Mg2ZrCo [P4mm] by r2SCAN → elastic constant C11 131 GPa, elastic constant C12 34.7 GPa, elastic constant C13 39.7 GPa, elastic constant C33 85.4 GPa, elastic constant C44 58.4 GPa, elastic constant C66 44.2 GPa
YZr3 [Cmcm, orthorhombic] by r2SCAN → elastic constant C44 35.1 GPa, elastic constant C55 39.3 GPa, elastic constant C66 47.7 GPa
ZnCr5Se8 [F-43m, cubic] by r2SCAN (remark: elastically unstable) → elastic constant C11 72.0 GPa, elastic constant C12 78.8 GPa, elastic constant C44 27.7 GPa
Mn4Te3Se [P-6m2, hexagonal] by r2SCAN → elastic constant C11 91.6 GPa, elastic constant C12 41.7 GPa, elastic constant C13 36.6 GPa, elastic constant C33 103 GPa, elastic constant C44 19.6 GPa
BaPt2Ga2 [P21/c, monoclinic] by r2SCAN → elastic constant C44 28.0 GPa, elastic constant C55 22.8 GPa, elastic constant C66 36.9 GPa, elastic constant C15 9.5 GPa, elastic constant C25 1.2 GPa, elastic constant C35 15.3 GPa
SmMg2Cu9 [P63/mmc] by r2SCAN → elastic constant C11 174 GPa, elastic constant C12 80.8 GPa, elastic constant C13 76.8 GPa, elastic constant C33 184 GPa, elastic constant C44 43.0 GPa
FeNiP6 [C2/m, monoclinic] by r2SCAN → elastic constant C44 114 GPa, elastic constant C55 128 GPa, elastic constant C66 114 GPa, elastic constant C15 1.3 GPa, elastic constant C25 0.2 GPa, elastic constant C35 -1.2 GPa
CuIn3Se5 [P1] by r2SCAN+rVV10 → elastic constant C44 16.3 GPa, elastic constant C55 27.4 GPa, elastic constant C66 27.5 GPa, elastic constant C14 1.1 GPa, elastic constant C15 0.6 GPa, elastic constant C16 -0.4 GPa